Simulation summary

Co on Ga's site in chalcopyrite AgGaSe2 (I-42d) was studied in HSE06, where its transition level ε(0/1-) measured from the VBM equals 0.05 eV and its transition level ε(0/1-) measured down from the CBM equals 1.35 eV. Within r2SCAN, a neutral Pt-site vacancy in orthorhombic Nb₂Pt₃ (No. 71) (4i site at (0, 0, 0.2), Pt-rich conditions) is found to have an E_form of 2.44 eV. Within r2SCAN+rVV10 with HSE06 band edges, Ni substituting for Mg in cubic Mg₃CdTe₄ (No. 215) (in the growth limit that most favours this defect) is found to have a formation energy ΔEf with the Fermi level at the center of the bandgap of 0.97 eV. Within HSE06, a chemically disordered alloy of La₀.₂₅Sc₀.₇₅VO₄ (No. 141) is found to have a theoretical Eg (with SOC) of 4.17 eV and a theoretical bowing parameter b of the energy gap of 0.57 eV. The (100) facet of tetragonal Hf₂Ge (No. 140) (top layer Hf, then Ge) was studied in r2SCAN, where its isotropic part of the surface stress tensor (positive for tension) equals 0.4 N/m. monoclinic Zn₄(P₂S₆)₃ (No. 12) was studied in r2SCAN+rVV10, where its E above hull equals 0.0 meV/atom, its crystal binding energy relative to isolated atoms equals 3.43 eV/atom and its D_calc equals 2.72 g/cc. La substituting for Hg in orthorhombic HgCdS₂ (No. 33) (in the growth limit that most favours this defect) was studied in r2SCAN+rVV10 with HSE06 band edges, where its formation energy ΔEf with the Fermi level at the center of the bandgap equals 0.76 eV. Within r2SCAN, a dilute Mn impurity in half-Heusler ZrNiBi (remark: it replaces Bi; with a chemical potential of -0.38 eV for the replaced atom) is found to have a solution energy E_sol (elemental solute reference) of -1.12 eV. Within r2SCAN+rVV10, the (101̄1) facet of rhombohedral RbYS₂ (No. 166) (top layer half a layer of Rb, then S, from the bulk band edges) is found to have an ionisation energy of 4.55 eV. Within r2SCAN+rVV10 with HSE06 band edges, a Zn antisite on the Sn site in kesterite Ag₂ZnSnTe₄ (remark: further charges may be stable) is found to have a N_unpaired (q = 0) of 0.00, a N_unpaired (q = -1) of 1 and a N_unpaired (q = -2) of 0.00. Within HSE06, the (001) facet of usovite (Ba₂CaMgAl₂F₁₄) (top layer half a layer of Ca, then F, from the bulk band edges) is found to have an EA of -0.55 eV. Within r2SCAN with HSE06 band edges, N substituting for S in orthorhombic Mg₂HgS₃ (No. 43) (16b site (0, 0.25, 0.37), under growth conditions most favorable to the defect) (remark: further charges may be stable) is found to have a defect formation energy at the valence band maximum (q = +3) of 2.50 eV, a defect formation energy at the valence band maximum (q = +2) of 2.74 eV, a defect formation energy at the valence band maximum (q = +1) of 3.42 eV and a defect formation energy at the valence band maximum (q = -1) of 5.00 eV. Within HSE06, a W-site vacancy in double perovskite calcium magnesium tungstate (remark: further charges may be stable) is found to have a transition level ε(0/2-) measured from the VBM of 2.56 eV, a transition level ε(0/2-) measured down from the CBM of 2.29 eV, a transition level ε(2-/4-) measured from the VBM of 3.29 eV, a transition level ε(2-/4-) measured down from the CBM of 1.56 eV, a transition level ε(4-/6-) measured from the VBM of 3.72 eV and a transition level ε(4-/6-) measured down from the CBM of 1.13 eV. Within r2SCAN+rVV10 with HSE06 band edges, a H-site vacancy in monoclinic C₈H₈O₂ (No. 14) (atomic position 4e: 0.39, 0.67, 0.68) is found to have a zero-phonon transition energy for hole capture by the q = -1 defect of 1.90 eV, a relaxation energy for hole capture in charge state -1 of 0.62 eV, a mean phonon energy ħω for hole capture at q = -1 of 59 meV, a classical barrier for nonradiative hole capture in charge state -1 of 0.66 eV, a luminescence peak if a centre of charge -1 captures a hole radiatively of 1.28 eV and an emission linewidth at room temperature for hole capture by the -1 charge state of 0.50 eV. Within HSE06, the (100) surface of BaTiO3 (Amm2) (ending in TiO2 over BaO, from the bulk band edges) is found to have an ionisation energy of 7.36 eV. Within r2SCAN+rVV10, a neutral Zn-site vacancy in tetragonal Mg₂HgZn₂Se₅ (No. 119) (Zn-rich chemical potentials) is found to have an unrelaxed E_form of 3.89 eV and a total moment difference (final − initial) of 0.0 Bohr magnetons.